Simulation summary

## Ag2S (P43212), (100) surface, 4.5 Å film
r²SCAN+SOC results
theoretical Eg: 0.79 eV
observed: bulk Ag2S (α, acanthite, P21/c): band gap 0.9 eV (300 K, direct)

## AlInS3 (R3c), Cd substitutional on In, 1/6 substitution
GGA-PBEsol results
remark: doubtful: it includes the strain energy of another functional's geometry
ΔE_sub: 1.27 eV

## Ga3InSe4 (Cm), freestanding sheet, 1L nanosheet
HSE06@PBE results
remark: doubtful
CBM depth below vacuum: 3.72 eV

## Al3In5N8 (Cm)
DFT-LDA results
remark: doubtful: it includes the strain energy of another functional's geometry
alloy formation enthalpy from the P63mc parent compounds InN and AlN: 42.82 meV/atom

## CGe3Si4 (P-43m), Bi substitutional on Ge, 1/24 substitution
DFT-LDA results
density of states within about 0.4 eV of the Fermi energy: 0.122 states/eV per atom

## Ga2NP (R3m)
PET-OMat-S (machine-learned potential) results
enthalpy of formation: -0.21 eV per atom

## AgCo (R-3m), (11-20) slab, thickness t = 8.1 Å
WC results
remark: doubtful: it includes the strain energy of another functional's geometry
surface energy per unit area: 1.54 J/m2

## In3PAs2 (Imm2), (010) surface, 12.8 Å film
PW91 results
IP: 4.85 eV

## S16Si4Sn3Ti (I-4m2)
DFT-LDA results
reciprocal of the direction-averaged inverse hole effective mass: 1.052 m₀

## Ge5Sn (I-4m2)
MACE-MPA-0 (machine-learned potential) results
enthalpy of formation: 0.03 eV per atom

## BiSb3SeTe5 (Cm), neutral vacancy on the Sb sublattice (site 3 of 3), 30-atom supercell, elemental reference states
MACE-MPA-0 (machine-learned potential) results
remark: doubtful: it includes the strain energy of another functional's geometry
ΔEf: 1.03 eV

## O4SiSn (P-42_1m), (100) slab, thickness t = 9.1 Å
r²SCAN results
CBM depth below vacuum: 4.97 eV

## In5Al3AsPSb6 (Pm)
GGA-PBEsol results
atomic volume: 30.3 A^3/atom

## θ-tantalum nitride (P-6m2), Hf substitutional on Ta, 1/18 substitution
SevenNet-0 (machine-learned potential) results
ΔE_sub: -0.96 eV

## wurtzite cadmium sulphide, neutral vacancy on the S sublattice, supercell size: 36 atoms
HSE06@PBE results
theoretical largest Eg near the Fermi energy: 2.639 eV
theoretical gap between the highest occupied and lowest unoccupied levels: 2.639 eV
observed: undoped CdS (hexagonal, P63mc): band gap 2.42 eV

## Al4Cd2S5Se3 (Cm)
DFT-LDA results
atomic volume: 20.0 A^3/atom

## stishovite (silica) (P4_2/mnm), (001) slab, thickness t = 6.7 Å
GGA-PBE results
surface energy per unit area: 2.70 J/m2
observed: SiO2 (phase not stated): mean surface energy 0.307 J/m² (silica)

## SnCO4 (I-4)
HSE06@PBE results
theoretical minimum direct energy gap: 4.864 eV

## AsIn6P4Sb (C2)
r²SCAN results
remark: doubtful: it includes the strain energy of another functional's geometry
enthalpy of formation: -0.32 eV per atom

## YNaOS (P3m1), (11-20) surface, 4.2 Å film
GGA-PBEsol results
⟨dNN⟩: 2.160 angstrom
slab thickness between the outermost nuclei: 2.243 angstrom
separation of the closest pair of atoms: 1.906 angstrom

## Al2GaInSb4 (P-42m)
GGA-PBEsol results
reciprocal of the direction-averaged inverse hole effective mass: 0.089 m₀
Hill shear modulus: 26.79 GPa
E_VRH: 68.28 GPa
highest Γ-point phonon frequency of the simulation cell: 315.4 1/cm
alloy formation enthalpy from the P-43m parent compounds Al3InSb4 and InGa3Sb4: 2.265 meV/atom
νH: 0.275

## InGa3S4 (P3m1)
HSE06+D3(BJ) results
theoretical largest Eg near the Fermi energy: 2.168 eV
theoretical gap between the highest occupied and lowest unoccupied levels: 2.168 eV

## HfO4V (I4_1md), (110) slab, thickness t = 4.7 Å
GGA-PBE results
surface energy per unit area: 0.78 J/m2

## MnNiTe2 (P-3m1), (10-10) slab, thickness t = 14.1 Å
WC results
theoretical Eg: 0.00 eV